First-principles data

According to r2SCAN+rVV10, PbCdSiS4 (Ama2) has a density ρ of 4.82 g/cm^3, a formation energy ΔE$_{cp}$ relative to the most competing phases of 7 meV per atom and a cohesive energy (E$_{coh}$) of 3.85 eV/atom.
According to r2SCAN, at 300 K with vibrations, Li$_{4}$NiGa$_{2}$ (R-3m, rhombohedral) has a V(300 K) from r2SCAN with phonon contributions of 14.27 A^3/atom.
According to DFT (r2SCAN), the (10-1) TiTaO$_{3}$N surface (P2$_{1}$, monoclinic) has a specific surface energy of 1.3 J/m^2.
At the hybrid DFT (HSE06) level, BeCo$_{2}$O$_{4}$ (Pnma, orthorhombic) (temperature: 300) shows a lattice thermal conductivity (LTC) along the highest-LTC direction, HSE06-BTE, 300 K of 89.65 W/mK, a HSE06-BTE average κ$_{lat}$ at 300 K with no isotope scattering of 82.30 W/mK, a τ$_{4ph}$⁻¹/τ$_{tot}$⁻¹ for heat-carrying phonons at T = 300 K (HSE06, Boltzmann equation) of 1.1 %, a thermal-conductivity-weighted median phonon mean free path at 300 K from HSE06 BTE calculations of 158.6 nm, an aa component of the lattice thermal conductivity tensor at 300 K (phonon Boltzmann equation, DFT-HSE06) of 73.06 W/mK and a phononic thermal conductivity κ$_{ph}$ parallel to the crystallographic b axis at 300 K from the BTE at the HSE06 level of 89.65 W/mK.
According to DFT (r2SCAN), ZnSnTcN$_{3}$ (C222, orthorhombic) has an atomic volume of 13 A^3/atom.
At the DFT (r2SCAN) level, GdFeNiCu (R3m, rhombohedral) shows a formation energy from the elements of -0.1 eV/atom.
According to DFT (r2SCAN), Cu$_{2}$GeO$_{3}$ (P-1, triclinic) (temperature: 300) has a c-axis phonon thermal conductivity κ$_{ph}$ at T = 300 K (Boltzmann transport equation, r²SCAN meta-GGA) of 7.11 W/mK.
At the DFT (r2SCAN) level, InAlF$_{6}$ (P312, trigonal) shows an atomic volume of 12 A^3/atom.
According to strained cells' levels (r2SCAN, without spin-orbit coupling), Lu$_{2}$GeI$_{2}$ (R-3m, rhombohedral) (temperature: 900, bands: hse06, carriers: electrons, doping: 19) has a conduction-band deformation potential of 1.8 eV.
At the r2SCAN+rVV10 level, KBa$_{2}$Ag$_{3}$Te$_{6}$ (Immm, orthorhombic) shows a smallest principal value of ħω_p of 0.05 eV, an ω$_{p}$,mid/ω$_{p}$,max (principal values) of 0.98, a fraction of incident solar radiation absorbed by a flat surface of 54 %, a visible light transmission (VLT) at 10 nm film thickness of 81 %, a LSPR quality factor −ε′/ε″ (λ = 633 nm) of 0.00 and a reflectance at 633 nm of 22 %.
According to DFT (r2SCAN), La5Ir2B6 (R-3m) has an atomic volume of 18 A^3/atom.
According to DFT (r2SCAN), Ac$_{4}$Si$_{3}$ (I-43d, cubic) has an atomic volume of 33 A^3/atom.
According to DFT (r2SCAN), delafossite silver chromite (R-3m, rhombohedral) has a net magnetic moment μ of 0.0 Bohr magnetons per atom.
According to r2SCAN+rVV10, PtSn$_{3}$Se$_{4}$S$_{4}$ (P-3m1, trigonal) has an atomic volume of 24 A^3/atom.
At the DFT (r2SCAN) level, YCu$_{6}$Si$_{2}$ (P4/mmm, tetragonal) shows an atomic volume of 14 A^3/atom.
At the DFT (r2SCAN) level, CdZn2MoN4 (Pmn21) shows a density ρ of 6.28 g/cm^3, a formation energy ΔE$_{cp}$ relative to the most competing phases of 40 meV per atom and a cohesive energy (E$_{coh}$) of 3.85 eV/atom.